First-principles data

Task: estimate the PBEsol result for tetragonal Li2HgI4 (space group P-42m) (remark: without LO-TO splitting).
Answer: ω_max(Γ) 321 cm-1

Q: What does PBEsol give for tetragonal RuPd2NiGe2 (space group P-4m2) (uniaxial strain ε = +1% along [001])?
A: The minimum optical phonon frequency ω_min at the Γ point (imaginary modes negative) is 83.83 cm-1.

Task: estimate the BEEF-vdW result for orthorhombic LaAuSe2 (space group Pnnm).
Answer: calculated min. direct gap 1.897 eV

Task: estimate the r2SCAN result for rhombohedral Sn2Ge3SeTe4 (space group R3m) (remark: doubtful: it includes the strain energy of another functional's geometry).
Answer: enthalpy of formation -0.1 eV per atom

Task: estimate the r2SCAN result for Sc3Pd2Ga (space group P4/mmm).
Answer: ρph(300 K) in the ab plane 19.20 μΩ·cm, c-axis electron-phonon resistivity at 300 K 38.42 μΩ·cm, electron-phonon coupling constant λ 0.362 and electronic mean free path at T = 300 K 5.990 nm

Q: What does LDA give for tetragonal Hg3ZnS4 (space group I-42m) (remark: without LO-TO splitting)?
A: The ω_max(Γ) is 313 cm-1.

Task: estimate the r2SCAN result for rhombohedral AlP3 (space group R-3m).
Answer: atomic volume 17 A^3/atom

Q: What does LDA give for TaTi3CN3 (space group P-6m2) (remark: doubtful)?
A: The electronic DOS in a window of about ±0.2 eV centered on the Fermi energy is 0.477 states/eV per atom.